{"compound": "hexagonal Ba₃SeTe₂", "space_group": "P-6m2, no. 187", "method": "rev-vdW-DF2", "formation energy from the elements [eV atom⁻¹]": -1.86}
{"compound": "hexagonal MoSSe", "space_group": "P-6m2, no. 187", "system": "-0.75% biaxial strain in the (0001) plane", "method": "B3LYP", "calculated direct gap Eg,dir [eV]": 1.838}
{"compound": "monoclinic TaVSe₅", "space_group": "P2/m, no. 10", "method": "PBEsol", "crystallographic density Dx [g/cc]": 6.338, "average nearest-neighbor distance [Å]": 2.427, "cell length a [Å]": 4.901, "b [Å]": 4.318, "length of lattice vector c [Å]": 15.52, "interaxial angle β in the conventional cell [degrees]": 90.59}
{"compound": "rhombohedral SnSTe", "space_group": "R3m, no. 160", "method": "PBEsol", "cell volume per atom [Å³/atom]": 25.3}
{"compound": "monoclinic Ti₄W₃IrSi₈", "space_group": "Pm, no. 6", "system": "at 12 GPa", "method": "LDA", "DOS near EF (about ±0.4 eV) [states/eV per atom]": 0.585}
{"compound": "orthorhombic GeTiCSn", "space_group": "Pmm2, no. 25", "method": "PET-OMAD-S (machine-learned potential)", "cell volume per atom [Å³/atom]": 19.0}
{"compound": "tetragonal Ba₂TiSnO₆", "space_group": "P4/mmm, no. 123", "system": "at 4 GPa", "method": "PBE+U", "conduction-band effective mass [mₑ]": 0.40}
{"compound": "hexagonal AgHgIn₆", "space_group": "P-6m2, no. 187", "method": "PBE", "formation energy from the elements [eV atom⁻¹]": 0.01}
{"compound": "cubic ZrI₄", "space_group": "P-43m, no. 215", "system": "+2% biaxial strain in the (001) plane", "method": "mBJ", "remark": "doubtful", "conduction-band effective mass [mₑ]": 2.53}
{"compound": "α-Ti", "space_group": "P63/mmc", "system": "-0.8% biaxial strain in the (0001) plane", "method": "SevenNet-0 (machine-learned potential)", "lowest Γ-point phonon frequency excluding acoustic modes (imaginary reported as negative) [cm⁻¹]": 58.79}
{"compound": "LaYIn2O6", "space_group": "P3m1", "system": "at 9 GPa", "method": "HSE06@PBE", "calculated direct gap Eg,dir [eV]": 3.271}
{"compound": "monoclinic CsLuC₂O₆", "space_group": "C2/c, no. 15", "method": "r²SCAN", "shortest O–neighbor distance in the first coordination shell [Å]": 1.286, "maximum distance from O to its first-shell neighbors [Å]": 1.290}
{"compound": "klockmannite CuSe", "space_group": "P6₃/mmc, no. 194", "system": "+1.2% biaxial strain in the (0001) plane", "method": "LDA", "DOS near EF (about ±0.4 eV) [states/eV per atom]": 0.335, "E_strained − E_unstrained [meV/atom]": 3.755, "direction-averaged in-plane stress σip (positive for tension) [GPa]": 2.630}
{"compound": "tetragonal Sr₂H₂ClBr", "space_group": "P4mm, no. 99", "method": "PBEsol", "cell length a [Å]": 4.110, "length of lattice vector c [Å]": 7.054, "crystallographic density Dx [g/cc]": 4.078, "average nearest-neighbor distance [Å]": 2.676, "shortest H–neighbor distance in the first coordination shell [Å]": 2.457, "maximum distance from H to its first-shell neighbors [Å]": 2.480}
{"compound": "orthorhombic TaNbN₂", "space_group": "Pmma, no. 51", "system": "+0.5% uniaxial strain along [010]", "method": "LAK", "DOS near EF (about ±0.2 eV) [states/eV per atom]": 0.146}
{"compound": "rhombohedral Cu₃MnF₆", "space_group": "R-3, no. 148", "method": "PBE+U", "maximum local spin moment [Bohr magnetons]": 4.670}